First-principles data

Calculations on HfTaB4 [Pmmm] with PBEsol yield a density of states within about 0.4 eV of the Fermi level of 0.227 states/eV per atom, a shear modulus (Hill average) of 241.2 GPa, a Young's modulus (Hill average) of 567.7 GPa, a highest zone-centre vibration of the computed cell of 842.8 cm⁻¹, an energy of mixing from HfB2 and TaB2 in the P6/mmm structure of -9.375 meV/atom and a Poisson's ratio (Hill average) of 0.177. With r²SCAN, we obtain for ZrNbC2 [P4/mmm] (superlattice, 1/1 stacking) a density of states within about 0.4 eV of the Fermi level of 0.292 states/eV per atom, a Drude plasma energy (mean over directions) of 6.019 eV, a Drude plasma energy (in the basal plane) of 5.802 eV, a Drude plasma energy (along c) of 6.431 eV, a resistivity times mean free path, ρλ (mean over directions) of 10.34 10⁻¹⁶ Ω m² and a resistivity times mean free path, ρλ (in the basal plane) of 10.99 10⁻¹⁶ Ω m². With PBEsol, we obtain for Mg2Cd [Cmcm] a density of states within about 0.4 eV of the Fermi level of 0.288 states/eV per atom, a highest zone-centre vibration of the computed cell of 256.8 cm⁻¹ and an energy of mixing from Cd and Mg in the P63/mmc structure of -90.76 meV/atom. With AM05, we obtain for Ba [Fm-3m] a density of states within about 0.4 eV of the Fermi level of 1.250 states/eV per atom.